First-principles data

formation of ScCl$_{2}$(OOH)(H$_{2}$O) and Sc(OH)$_{3}$(H$_{2}$O) from H$_{2}$O$_{2}$ and Sc(OH)$_{2}$(OScCl$_{2}$(H$_{2}$O))(H$_{2}$O) in aqueous solution, 1 M undissociated species in pure water, implicit solvent only
functional: ωB97M-V/C-PCM//B3LYP-D4
remark: checked against only a few measurements
free-energy change ΔG from reactants to products at 25 °C: 23.9 kJ/mol